Calculated properties

With PBEsol, we obtain for tetragonal SnSi2CGe2 [I-4m2] a cell volume per atom of 19 Å³/atom.

Calculations on tetragonal CrWN2 [P4/mmm] with MACE-MPA-0 (machine-learned potential) yield a cell volume per atom of 9 Å³/atom.

Calculations on tetragonal Hf2Ag [I4/mmm] with PBE yield a cell volume per atom of 21 Å³/atom.

With PET-OMat-S (machine-learned potential), we obtain for tetragonal Ir2CoNiAl4 [P4/mmm] a cell volume per atom of 13 Å³/atom.

With MACE-MPA-0+D3(BJ) (machine-learned potential), we obtain for trigonal ordered Cd0.5Zn0.5S [P3m1] (+4.5% biaxial strain in the (11-20) plane) a cell volume per atom of 23 Å³/atom.

With SevenNet-0 (machine-learned potential), we obtain for tetragonal SrPbGe2O6 [P4/mmm] (+1.5% uniaxial strain along [001]) a cell volume per atom of 12 Å³/atom.

Calculations on InAlPAs [Pmm2] (+1.5% biaxial strain in the (001) plane) with PBEsol yield a cell volume per atom of 24 Å³/atom.

With PET-OMat-S (machine-learned potential), we obtain for In2NSb [R3m] (-1.5% uniaxial strain along [11-20]) a cell volume per atom of 25 Å³/atom.

Calculations on trigonal InAl2Sb3 [P3m1] with PBE+D3 yield a cell volume per atom of 32 Å³/atom.

With rev-vdW-DF2, we obtain for rhombohedral ordered Si0.3Ge0.7 [R3m] a cell volume per atom of 23 Å³/atom.

Calculations on rhombohedral ordered Ge2.5Si0.5C [R3m] (+1% biaxial strain in the (0001) plane) with PBE yield a cell volume per atom of 18 Å³/atom.

With SevenNet-l3i5+D3(BJ) (machine-learned potential), we obtain for Sc2GaAlS6 [Cm] a cell volume per atom of 20 Å³/atom.